Simulation summary

Q: What does HSE06 hybrid DFT give for orthorhombic silicon disulfide?
A: The computed least direct gap is 4.21 eV.

Task: estimate the HSE06 hybrid DFT result for InO in I4/mmm.
Answer: computed least direct gap 1.64 eV and computed band gap with spin-orbit coupling 1.64 eV

Task: estimate the HSE06 hybrid DFT result for rhombohedral La2CoGaO6 in #148.
Answer: computed least direct gap 3.71 eV

Q: What does HSE06 hybrid DFT give for tetragonal La2Pd2O5 in #84?
A: The computed least direct gap is 2.96 eV.

Task: estimate the HSE06 hybrid DFT result for GaAlO2 in Ima2.
Answer: computed least direct gap 2.35 eV

Task: estimate the r2SCAN+rVV10 result for triclinic SbTeSe4 in #2.
Answer: computed least direct gap 0.17 eV

Task: estimate the HSE06 hybrid DFT result for sulvanite Cu3VS4.
Answer: computed least direct gap 2.37 eV

Q: What does HSE06 hybrid DFT give for rhombohedral Sb6O8Te in #148?
A: The computed least direct gap is 2.46 eV, the computed band gap with spin-orbit coupling is 2.35 eV, the density is 5.48 g/cm³ and the energy above competing phases is 98 meV/atom.

Q: What does r2SCAN+U give for triclinic CuW7(P2O7)8 in #2?
A: The computed least direct gap is 1.06 eV.

Q: What does HSE06 hybrid DFT give for orthorhombic Cu2HgSiSe3S in #31?
A: The computed least direct gap is 1.24 eV and the computed band gap with spin-orbit coupling is 1.20 eV.

Task: estimate the HSE06 hybrid DFT result for orthorhombic Ca2BiCrO6 in #36.
Answer: computed least direct gap 2.45 eV and computed band gap with spin-orbit coupling 2.46 eV

Task: estimate the HSE06 hybrid DFT result for tetragonal BeZnSi2As4 in #82.
Answer: computed least direct gap 1.77 eV, density 4.42 g/cm³ and energy above competing phases 13 meV/atom

Q: What does HSE06 hybrid DFT give for orthorhombic barium germanate in #19?
A: The computed least direct gap is 5.50 eV.

Task: estimate the HSE06 hybrid DFT result for Ca6Sn2O in Fm-3m.
Answer: computed least direct gap 0.77 eV

Task: estimate the HSE06 hybrid DFT result for TiNF in Pmmn.
Answer: computed least direct gap 1.74 eV

Q: What does HSE06 hybrid DFT give for tetragonal MgGa2SnN4 in #121?
A: The computed least direct gap is 2.40 eV and the computed band gap with spin-orbit coupling is 2.40 eV.